DFT results

compound	space group	case	method	remark	result
TiVSi₄	Amm2, orthorhombic	(010)-oriented surface, 3.5 Å film	PBEsol	-	mean nearest-neighbor separation 2.443 Å; slab thickness between the outermost nuclei 2.720 Å; minimum atomic pair distance r_min 2.377 Å
MgSnN₂ (magnesium tin nitride)	P3m1, trigonal	(112̄0)-oriented surface, 5.1 Å film	PBEsol	-	mean nearest-neighbor separation 2.006 Å; slab thickness between the outermost nuclei 3.489 Å; minimum atomic pair distance r_min 1.953 Å
monoclinic zinc tungstate	-	(001)-oriented surface, 7.5 Å film	PBE	-	mean nearest-neighbor separation 1.843 Å; slab thickness between the outermost nuclei 7.095 Å; minimum atomic pair distance r_min 1.764 Å
AuAgSn₂	P3̄m1, trigonal	(101̄0)-oriented surface, 14.9 Å film	LDA	-	mean nearest-neighbor separation 2.750 Å; slab thickness between the outermost nuclei 13.20 Å; minimum atomic pair distance r_min 2.724 Å
In₄GaSb₅	R3m, rhombohedral	(112̄0)-oriented surface, 4.6 Å film	PBE	-	mean nearest-neighbor separation 2.774 Å; slab thickness between the outermost nuclei 3.046 Å; minimum atomic pair distance r_min 2.646 Å
Ga₅P₄As	R3m, rhombohedral	(112̄0)-oriented surface, 5.8 Å film	PBEsol	-	mean nearest-neighbor separation 2.347 Å; slab thickness between the outermost nuclei 4.528 Å; minimum atomic pair distance r_min 2.319 Å
W₂B (ditungsten boride)	I4/mcm, tetragonal	(101)-oriented surface, 5.4 Å film	PBEsol	-	mean nearest-neighbor separation 2.286 Å; slab thickness between the outermost nuclei 3.812 Å; minimum atomic pair distance r_min 2.267 Å
HfTa₂C₃	Immm, orthorhombic	(001)-oriented surface, 4.8 Å film	PBE	-	mean nearest-neighbor separation 2.211 Å; slab thickness between the outermost nuclei 3.304 Å; minimum atomic pair distance r_min 2.149 Å
Sc₃Al₂N₅	Immm, orthorhombic	(010)-oriented surface, 8.9 Å film	PBE	-	mean nearest-neighbor separation 2.114 Å; slab thickness between the outermost nuclei 6.694 Å; minimum atomic pair distance r_min 2.087 Å
hexagonal tungsten disilicide	P6₂22, hexagonal	(0001)-oriented surface, 4.4 Å film	r²SCAN	-	mean nearest-neighbor separation 2.523 Å; slab thickness between the outermost nuclei 2.366 Å; minimum atomic pair distance r_min 2.523 Å
KFe₂S₃	Cmcm, orthorhombic	(110)-oriented surface, 20.0 Å film	PBEsol	doubtful	mean nearest-neighbor separation 2.285 Å; slab thickness between the outermost nuclei 18.61 Å; minimum atomic pair distance r_min 2.090 Å
rock-salt hafnium nitride	-	(001)-oriented surface, 15.9 Å film	PBE	-	mean nearest-neighbor separation 2.234 Å; slab thickness between the outermost nuclei 13.78 Å; minimum atomic pair distance r_min 2.148 Å
LaCl₃ (lanthanum chloride)	-	(0001) film, about 9 Å thick, with F for the outermost Cl	PBE	-	mean nearest-neighbor separation 2.601 Å; thickness excluding van der Waals radii 9.065 Å; nearest-neighbour separation between a substitutional atom and the host film 2.443 Å
Ca₂Cl₃Br	P6̄m2, hexagonal	(112̄0)-oriented surface, 4.7 Å film	PBEsol	-	mean nearest-neighbor separation 2.654 Å; slab thickness between the outermost nuclei 4.175 Å; minimum atomic pair distance r_min 2.584 Å
RhPd	P4/mmm	(110) surface, 7.7 Å film	PBEsol	-	mean nearest-neighbor separation 2.644 Å; slab thickness between the outermost nuclei 5.790 Å; minimum atomic pair distance r_min 2.623 Å
zinc-blende GaAs	F-43m	(110) surface, 6.1 Å film	r²SCAN	-	mean nearest-neighbor separation 2.441 Å; slab thickness between the outermost nuclei 4.471 Å; minimum atomic pair distance r_min 2.426 Å
MgZnO₂	P4/mmm, tetragonal	(110)-oriented surface, 6.4 Å film	PBEsol	-	mean nearest-neighbor separation 2.107 Å; slab thickness between the outermost nuclei 4.343 Å; minimum atomic pair distance r_min 2.085 Å
MgZnCl₄	P2/m, monoclinic	sheet, 1 layer	PBE+D3(BJ)	-	mean nearest-neighbor separation 2.483 Å; thickness excluding van der Waals radii 2.778 Å; lattice parameter a 3.584 Å; b-axis length 6.198 Å
In₂GaNAs₂	Imm2, orthorhombic	(100)-oriented surface, 7.8 Å film	PBE	-	mean nearest-neighbor separation 2.204 Å; slab thickness between the outermost nuclei 6.771 Å; minimum atomic pair distance r_min 1.913 Å
AlB2-type molybdenum diboride	-	(101̄1)-oriented surface, 6.1 Å film	r²SCAN	-	mean nearest-neighbor separation 1.895 Å; slab thickness between the outermost nuclei 4.654 Å; minimum atomic pair distance r_min 1.680 Å
PbSnS₂	Pmc2₁, orthorhombic	(110)-oriented surface, 11.9 Å film	PBE	-	mean nearest-neighbor separation 2.679 Å; slab thickness between the outermost nuclei 12.04 Å; minimum atomic pair distance r_min 2.607 Å
Mg3Sn	Pm-3m	(111) surface, 12.8 Å film	PBEsol	-	mean nearest-neighbor separation 3.113 Å; slab thickness between the outermost nuclei 10.30 Å; minimum atomic pair distance r_min 3.103 Å
KAlF₄ (potassium tetrafluoroaluminate)	I4̄m2, tetragonal	(100)-oriented surface, 7.3 Å film	PBE	-	mean nearest-neighbor separation 1.876 Å; slab thickness between the outermost nuclei 6.691 Å
C54 TiGe2	Fddd	(010) surface, 13.0 Å film	PBE	-	mean nearest-neighbor separation 2.626 Å; slab thickness between the outermost nuclei 12.04 Å; minimum atomic pair distance r_min 2.574 Å
Au₂O₃ (gold(III) oxide)	Fdd2, orthorhombic	(010)-oriented surface, 6.4 Å film	PBEsol	-	mean nearest-neighbor separation 1.984 Å; slab thickness between the outermost nuclei 5.222 Å; minimum atomic pair distance r_min 1.966 Å
PdNiIn₃	P3m1, trigonal	(112̄0)-oriented surface, 8.9 Å film	PBEsol	-	mean nearest-neighbor separation 2.636 Å; slab thickness between the outermost nuclei 6.946 Å; minimum atomic pair distance r_min 2.552 Å
GaAlAs₂	Pmn2₁, orthorhombic	(100)-oriented surface, 10.1 Å film	r²SCAN	-	mean nearest-neighbor separation 2.437 Å; slab thickness between the outermost nuclei 8.470 Å; minimum atomic pair distance r_min 2.416 Å
YFe₂Si₂	I4/mmm, tetragonal	(100)-oriented surface, 5.9 Å film	PBEsol	doubtful	mean nearest-neighbor separation 2.391 Å; slab thickness between the outermost nuclei 3.987 Å; minimum atomic pair distance r_min 2.200 Å
orthorhombic palladium disulfide	Pbca, orthorhombic	(010)-oriented surface, 11.2 Å film	PBEsol	-	mean nearest-neighbor separation 2.151 Å; slab thickness between the outermost nuclei 9.910 Å; minimum atomic pair distance r_min 2.067 Å
half-Heusler LiMgAs	-	(110)-oriented surface, 11.0 Å film	r²SCAN	-	mean nearest-neighbor separation 2.617 Å; slab thickness between the outermost nuclei 8.874 Å; minimum atomic pair distance r_min 2.556 Å
Cs2FI	P4/mbm	(100) surface, 4.4 Å film	PBEsol	-	mean nearest-neighbor separation 3.000 Å; slab thickness between the outermost nuclei 2.004 Å; minimum atomic pair distance r_min 2.807 Å
Bi₂Sc₃InSb₂Te₁₂	-	sheet	PBE	-	mean nearest-neighbor separation 2.944 Å; thickness excluding van der Waals radii 7.310 Å; lattice parameter a 8.544 Å; b-axis length 15.03 Å; avg. distance from In to its 6 NNs 3.069 Å; avg. distance from Sc to its 6 NNs 2.971 Å